Computed values

Task: estimate the B3LYP result for a (001)-oriented surface of YSc2N3 (Cmcm) (thickness t = 11.7 Å).
Answer: theoretical minimum direct energy gap 1.586 eV